Simulation summary

According to LDA, Cd₄YPO₄ in P4/mmm (remark: doubtful: the k-mesh, or the interpolation on it, may be too coarse) has a density of states at the Fermi energy of 0.011 states/eV per atom.

According to PBEsol, CaF2-type NiSi₂ has a density of states at the Fermi energy of 0.295 states/eV per atom, a ⟨v_F⟩ of 6.705 10⁵ m/s, a Voigt–Reuss–Hill shear modulus of 52.27 GPa, an E_Hill of 141.3 GPa, a second-order elastic constant C11 of 198.8 GPa and a second-order elastic constant C12 of 138.9 GPa.

According to PBE, Au₃PtZrLu in Cm has a density of states at the Fermi energy of 0.365 states/eV per atom.

According to RPBE, InPdLi₂ in F-43m has a density of states at the Fermi energy of 0.392 states/eV per atom and a ⟨v_F⟩ of 8.617 10⁵ m/s.